First-principles data

At the HSE06 level, a C dangling bond (backed by three Si) near the interface of SiO2 on the polar faces of 4H-SiC (model 3) (0.8 Å into the 4H-SiC from interface 2, the C face, (000-1), of 4H-SiC against SiO2, total charge 0, reaction: C• + H2 → C-H + H) (remark: one path at one site in one model; this method missed its lab check) shows an initial-state energy relative to the isolated neutral dangling bond and gas-phase H2 of 0.24 eV, a transition-state energy relative to the isolated neutral dangling bond and gas-phase H2 of 0.44 eV, an EFS relative to neutral DB + H2(g) of 0.17 eV and a reaction energy for infinitely separated reactants and products of 0.02 eV.